When the gas-phase ligand exchange Pt(acac)2 + SiH2Cl2 → PtH(acac) + SiHCl2OC(CH3)(CHC(CH3)(O)) (acac: acetylacetonate) is calculated with transition-state theory with Eckart tunneling on ωB97M-V//ωB97X-D3(BJ) (remark: not checked against measurements), the log10 P_rxn (per collision, T = 100 °C, high-pressure limit) is -19.5, the log10 P_rxn (per collision, T = 200 °C, high-pressure limit) is -16.5, the log10 P_rxn (per collision, T = 300 °C, high-pressure limit) is -14.5 and the log10 P_rxn (per collision, T = 400 °C, high-pressure limit) is -13.1.

When the homogeneous gas-phase silylation step HfI4 + SiH2Cl2 → Hf(SiHCl2)I3 + HI is calculated with transition-state theory with Eckart tunneling on ωB97M-V//ωB97X-D3(BJ) (remark: not checked against measurements), the log10 P_rxn (per collision, T = 100 °C, high-pressure limit) is -29.5, the log10 P_rxn (per collision, T = 200 °C, high-pressure limit) is -24.3, the log10 P_rxn (per collision, T = 300 °C, high-pressure limit) is -20.9 and the log10 P_rxn (per collision, T = 400 °C, high-pressure limit) is -18.5.

When the gas-phase oxidative addition Mo(CO)5 + HBr → MoHBr(CO)5 is calculated with transition-state theory with Eckart tunneling on ωB97M-V//ωB97X-D3(BJ) (remark: this method missed its lab check on rates; part of the path wasn't followed, so the barrier may be higher; overstated, as the saddle lies below the reactants; may be far slower at low pressure), the log10 P_rxn (per collision, T = 100 °C, high-pressure limit) is 0.0, the log10 P_rxn (per collision, T = 200 °C, high-pressure limit) is -0.1, the log10 P_rxn (per collision, T = 300 °C, high-pressure limit) is -0.4 and the log10 P_rxn (per collision, T = 400 °C, high-pressure limit) is -0.7.

We ran transition-state theory with Eckart tunneling on ωB97M-V//ωB97X-D3(BJ) on the ligand redistribution Si(CH2CH3)(CH3)3(g) + Zn(C2H5)2(g) → Si(CH2CH3)2(CH3)2(g) + Zn(C2H5)(CH3)(g) (remark: not checked against measurements) and found that its log10 P_rxn (per collision, T = 100 °C, high-pressure limit) is -36.3, its log10 P_rxn (per collision, T = 200 °C, high-pressure limit) is -30.2, its log10 P_rxn (per collision, T = 300 °C, high-pressure limit) is -26.2 and its log10 P_rxn (per collision, T = 400 °C, high-pressure limit) is -23.4.

When the gas-phase protolysis Ta(CH3O)2Br3 + CH3OH → Ta(CH3O)3Br2 + HBr is calculated with transition-state theory with Eckart tunneling on ωB97M-V//ωB97X-D3(BJ) (remark: this method missed its lab check on rates), the log10 P_rxn (per collision, T = 100 °C, high-pressure limit) is -4.8, the log10 P_rxn (per collision, T = 200 °C, high-pressure limit) is -5.0, the log10 P_rxn (per collision, T = 300 °C, high-pressure limit) is -5.0 and the log10 P_rxn (per collision, T = 400 °C, high-pressure limit) is -5.1.

We ran transition-state theory with Eckart tunneling on ωB97M-V//ωB97X-D3(BJ) on the gas-phase protolysis SiI(CH3)2(N(CH3)2) + HI → SiI2(CH3)(N(CH3)2) + CH4 (remark: this method missed its lab check on rates) and found that its log10 P_rxn (per collision, T = 100 °C, high-pressure limit) is -27.8, its log10 P_rxn (per collision, T = 200 °C, high-pressure limit) is -22.9, its log10 P_rxn (per collision, T = 300 °C, high-pressure limit) is -19.7 and its log10 P_rxn (per collision, T = 400 °C, high-pressure limit) is -17.4.

We ran transition-state theory with Eckart tunneling on ωB97M-V//ωB97X-D3(BJ) on the gas-phase protolysis SiH2Br2 + H2 → SiH3Br + HBr (remark: this method missed its lab check on rates) and found that its log10 P_rxn (per collision, T = 100 °C, high-pressure limit) is -32.6, its log10 P_rxn (per collision, T = 200 °C, high-pressure limit) is -26.4, its log10 P_rxn (per collision, T = 300 °C, high-pressure limit) is -22.3 and its log10 P_rxn (per collision, T = 400 °C, high-pressure limit) is -19.4.

We ran transition-state theory with Eckart tunneling on ωB97M-V//ωB97X-D3(BJ) on the homogeneous gas-phase silylation step ZrCl4 + Si2Cl6 → Zr(SiCl3)Cl3 + SiCl4 (remark: not checked against measurements) and found that its log10 P_rxn (per collision, T = 100 °C, high-pressure limit) is -30.6, its log10 P_rxn (per collision, T = 200 °C, high-pressure limit) is -25.3, its log10 P_rxn (per collision, T = 300 °C, high-pressure limit) is -21.9 and its log10 P_rxn (per collision, T = 400 °C, high-pressure limit) is -19.4.

We ran transition-state theory with Eckart tunneling on ωB97M-V//ωB97X-D3(BJ) on the gas-phase protolysis Sn(CH3)4 + HI → Sn(CH3)3I + CH4 (remark: this method missed its lab check on rates) and found that its log10 P_rxn (per collision, T = 100 °C, high-pressure limit) is -14.6, its log10 P_rxn (per collision, T = 200 °C, high-pressure limit) is -12.3, its log10 P_rxn (per collision, T = 300 °C, high-pressure limit) is -10.8 and its log10 P_rxn (per collision, T = 400 °C, high-pressure limit) is -9.7.

When the ligand redistribution GaH2(CH3)(g) + AlH3(g) → GaH3(g) + AlH2(CH3)(g) is calculated with transition-state theory with Eckart tunneling on ωB97M-V//ωB97X-D3(BJ) (remark: not checked against measurements; overstated, as the saddle lies below the reactants; the pair may be trapped as a complex), the log10 P_rxn (per collision, T = 100 °C, high-pressure limit) is -0.1, the log10 P_rxn (per collision, T = 200 °C, high-pressure limit) is -0.4, the log10 P_rxn (per collision, T = 300 °C, high-pressure limit) is -1.0 and the log10 P_rxn (per collision, T = 400 °C, high-pressure limit) is -1.4.

When the gas-phase MeCp protonolysis Rh(MeCp)(1,3-cyclohexadiene) + CH3CH2OH → Rh(CH3CH2O)(1,3-cyclohexadiene) + MeCpH (MeCpH: 1-methylcyclopentadiene, chd: 1,3-cyclohexadiene) is calculated with transition-state theory with Eckart tunneling on ωB97M-V//ωB97X-D3(BJ) (remark: this method missed its lab check on rates), the log10 P_rxn (per collision, T = 100 °C, high-pressure limit) is -24.5, the log10 P_rxn (per collision, T = 200 °C, high-pressure limit) is -20.6, the log10 P_rxn (per collision, T = 300 °C, high-pressure limit) is -18.0 and the log10 P_rxn (per collision, T = 400 °C, high-pressure limit) is -16.2.

When the abstraction reaction ZrF4 + SiCl3 → ZrF3 + SiCl3F in the gas phase is calculated with transition-state theory with Eckart tunneling on ωB97M-V//ωB97X-D3(BJ) (remark: not checked against measurements), the log10 P_rxn (per collision, T = 100 °C, high-pressure limit) is -7.5, the log10 P_rxn (per collision, T = 200 °C, high-pressure limit) is -7.0, the log10 P_rxn (per collision, T = 300 °C, high-pressure limit) is -6.7 and the log10 P_rxn (per collision, T = 400 °C, high-pressure limit) is -6.4.